r²SCAN+rVV10 run on LiPd2Ag3 [P4/mmm] finished: shear modulus of elasticity = 27 GPa, elastic modulus (E) = 75 GPa
r2SCAN run on Ta-Nb-Rh compound Ta6Nb5Rh [#71] finished: shear modulus of elasticity = 56 GPa, elastic modulus (E) = 155 GPa
r2SCAN run on Mn5C2 [C2/c] finished: shear modulus of elasticity = 80 GPa, elastic modulus (E) = 201 GPa
r²SCAN+rVV10 run on Bi4InSe7 (bismuth indium selenide) [#166] finished: shear modulus of elasticity = 19 GPa, elastic modulus (E) = 48 GPa